Simulation summary

Crystal	Symmetry	Method	Result
Cs2MgBe2S4	C2/m	DFT-r2SCAN	hole mass (along b) 0.44 m_e; hole mass (at 5° from c) 6.8 m_e; hole mass (at 5° from the normal to the bc plane) 36 m_e
triclinic C7H10OS4Si	P-1, No. 2	r2SCAN+rVV10	hole mass (at 5° from a) 1.7 m_e; hole mass (at 9° from c) 14 m_e; hole mass (at 4° from the normal to the ac plane) 28 m_e